Simulation summary

| crystal | symmetry | case | functional | volume [Å³/atom] |
|---|---|---|---|---|
| Zn2AsI | P-6m2, No. 187 | at 1 GPa | DFT (PBE) | 22.7 |